First-principles data

DFT-PBEsol gives the band of the symmetric Ga-O stretch of OH bonded to Ga (mixed with the Ga-O stretch of O bonded to Ga and Si; one mode per cell) at the reacting site before the step Ga-O-H* + HfCl4 → Ga-O-HfCl3* + HCl (earlier: GaMe3 binds at O-H and loses Me as CH4, then H2O replaces the grafted group's Me with OH, releasing CH4 (twice)) on hydroxylated (101) face of α-cristobalite SiO₂ with 4.9 OH nm⁻² present as single silanols (cell covering 1.6 square nanometres) (remark: another conformer than in r2SCAN+rVV10) a mean length of the bonds involved in the stretch of 1.817 Å. r2SCAN on HSE06 geometries gives C on N's site next to a vacancy of N in BN (space group F-43m) (charge -1, spin 1/2, about Cs symmetry, nucleus: B with 3 N at 1.53 to 1.60 Å, with the most spin) an atomic spin population (Voronoi partitioning) of 0.308 electrons. PW6B95-D3(BJ)//ωB97X-D3(BJ) gives the gas-phase protolysis WH2Cp2 + (CH3)3CNH2 → WH((CH3)3CNH)Cp2 + H2 (remark: the same calculation in ωB97M-V missed its lab check on transition metals' reaction enthalpies) a molar reaction enthalpy ΔrH at T = 298 K of 48.5 kJ/mol. DFT-HSE06 predicts that a Ge dangling bond (backed by three Ge) near the interface of HfO2 on Ge(001) (0.7 Å into the Ge from interface 2, the lower (001) face of Ge against HfO2, total charge 0, reaction: Ge-H + H′2 → Ge-H′ + HH′) (remark: one path at one site in one model; an end point may not be fully relaxed; more than one step, with one saddle converged; not checked against measurements) has a TS energy vs. isolated neutral passivated site + H₂(g) of 1.35 eV. r2SCAN+rVV10 predicts that the reaction Si-Si + H2 → Si-H + H-Si of one molecule with one Si-Si bond in amorphous SiO_x network with stoichiometry x = 1.5 (represented by Si₄₄O₆₆) (at one 2.41 Å bond picked as typical, with the attacked Si bonded to 4 Si, and the leaving Si to 2 O and 2 Si at angles of 102°, 110° and 118° to the bond) (remark: this method missed its lab check on reaction energies; the glass is a bond-switching model) has an overall reaction energy from the free gas molecule and guest-free glass to the product (negative if downhill) of 0.59 eV. TASK on r2SCAN geometries predicts that tantalum-doped R3m InGaZnO₄ with a dopant concentration of 1.4×10²¹ cm⁻³ (11.1% of the zinc sites) (host crystal with unmixed Ga and Zn layers at its undoped r2SCAN lattice constants, regularly spaced neutral dopants on sites with mirror symmetry only, without spin-orbit effects) (remark: the same calculation in HSE06 missed its lab check; another form is close in energy, and other methods may prefer it) has a computed ΔEg on doping (host-like band edges) of 0.054 eV. r2SCAN+rVV10 gives the band of the torsion of CH3 bonded to Si (mixed with the skeletal bend at OH bonded to two Al; skeletal bend at Al bonded to six O; 4 modes per cell) at the reacting site before the step O-SiMe3* + Al2Me6 → O-Al2Me5* + SiMe4 (earlier: SiMe3(NMe2) binds at O-H and loses NMe2 as HNMe2) on hydroxylated α-Al2O3(0001), with 15.3 bridging OH per nm² (1.4 nm² cell) (remark: such values missed their lab check in r2SCAN+rVV10; less sure, as it couples to atoms that were held) a harmonic band position averaged over modes with intensities as weights of 343 1/cm and a harmonic vibrational frequency upon H-to-D isotopic substitution of 299 1/cm. r2SCAN on HSE06 geometries predicts that Ta substituting for Zr next to an O interstitial in monoclinic zirconium(IV) oxide (space group P2₁/c) (charge 0, spin 1/2, about C1 symmetry, nucleus: Zr with 8 O at 2.08 to 2.36 Å, 2.11 Å from the atom with the most spin) (remark: this charge is never the stable one; the isotropic part is numerically unsure by about 3 MHz; the isotropic part lacks core polarization; in a test radical the isotropic part was over 25% off the all-electron value) has a ⁹¹Zr Fermi contact term A_iso of 14.4 MHz. r2SCAN+rVV10 + harmonic transition-state theory on rescaled r2SCAN geometries and vibrations predicts that Br interstitial migration in ruthenium monoaluminide (space group Pm3̄m) (HBr/H₂ atmosphere at 1 bar per gas, treated as a dilute solid solution with no compound precipitation) (remark: not checked against measurements; the small cell strains the interstitial, raising its energy; the small cell strains the saddle, raising its energy) has a common logarithm of the permeability coefficient in atoms per metre per second at 100 °C of -94.0, a common logarithm of the permeability coefficient in atoms per metre per second at 400 °C of -44.5 and a common logarithm of the permeability coefficient in atoms per metre per second at 800 °C of -21.5. r2SCAN ΔSCF gives an O atom (neighbours In at 2.05 Å (which has 5 O), In at 2.16 Å (5 O), Zn at 2.16 Å (5 O), Zn at 2.30 Å (4 O); 2.85 Å from the defect) at an O vacancy holding one H (charge +1; as H on metal; the missing O was bonded to 2 In and 1 Zn; nearest metals Zn at 1.9 Å, In at 2.2 Å, In at 2.5 Å, Zn at 3.2 Å and In at 3.2 Å) in amorphous ternary oxide containing indium and zinc in a mole ratio of 5 to 1 (remark: not checked against measurements; a learned potential made the glass; without the cell's charged background, about 0.2 eV higher per unit of positive charge) a ΔBE(O 1s) relative to the O mean in the defect-free film of -0.09 eV. DFT-HSE06 predicts that V_O–N complex near the a-La₂O₃/a-SiO₂ interface (a-La₂O₃ side of interface 1, d = 1.8 Å) (remark: one site in one model; the passivant doesn't stay bonded at the defect) has a total spin magnetisation in charge state +3 of 2 μ_B, a nearest-neighbor distance of the N atom, to O, charge state +3 of 1.237 Å, a partial charge of the nitrogen atom from intrinsic atomic orbitals, charge state +3 of -0.12 e and a Hirshfeld spin population of the most spin-polarized atom, N, charge state +3 of 1.10 μ_B. r2SCAN+rVV10 gives a bilayer of α-In2Se3-type Al2Te3 (fourfold side up) on α-In2Se3-type Al2Te3 (fourfold side down) sliding from AbBcA BcAaB to AbBcA CaBbC stacking (sites lettered from the bottom, anions in capitals) (remark: not checked against measurements; a change to the β form may be easier than sliding) a sliding barrier (out of AbBcA BcAaB stacking) of 23.59 meV per unit cell, a sliding barrier per area (out of AbBcA BcAaB stacking) of 1.633 meV/Å² and a sliding barrier (out of AbBcA CaBbC stacking) of 13.32 meV per unit cell. r2SCAN molecular dynamics gives one impact of a neutral 25 eV Ar atom on Si₃N₄(0001) (β phase, OH coverage: 6.0 nm⁻², NH coverage: 6.0 nm⁻²) (normal incidence, aimed 0.1 Å from the highest Si atom, on a line passing 0.96 Å from O 1.2 Å above the top and 1.84 Å from H 1.1 Å above the top, slab at 0 K) (remark: not checked against measurements; one trajectory, not a mean) a number of substrate bonds left broken of 0.00. G0W0@ωB97X-D3(BJ)//ωB97X-D3(BJ) gives gaseous c-C5HF7 (name: 1,3,3,4,4,5,5-heptafluorocyclopentene) (remark: not checked against measurements) a BE of occupied level 17 (levels counted from the highest, degeneracies grouped) of 20.5 eV, a BE of occupied level 18 (levels counted from the highest, degeneracies grouped) of 21.1 eV, a BE of occupied level 19 (levels counted from the highest, degeneracies grouped) of 22.0 eV, a BE of occupied level 20 (levels counted from the highest, degeneracies grouped) of 22.3 eV, a BE of occupied level 21 (levels counted from the highest, degeneracies grouped) of 24.7 eV and a BE of occupied level 22 (levels counted from the highest, degeneracies grouped) of 25.1 eV. TASK predicts that V_O–H complex near the a-ZrO₂/a-SiO₂ interface (a-ZrO₂ side of interface 1, d = 0.3 Å) (remark: one site in one model; a metastable level in HSE06; the glass itself may hold the carrier; the same calculation in HSE06 missed its lab check) has an Et − Ev (+1/0), a-ZrO₂ of 4.35 eV. transition-state theory on r2SCAN+rVV10 gives one NH3 molecule in borosilicate glass with an atomic ratio B:Si = 4:15 (modeled as Si₃₀B₈O₇₂) (remark: not checked against measurements; the glass is a bond-switching model; may hold only below about 10^-2 Pa; uncertain by an order of magnitude or more; a real film may be far more permeable; in some cells a lower path may be missing) a log10 permeability in mol/(m s Pa) at 25 °C (dilute-gas limit, median of 5 cells) of -26.6.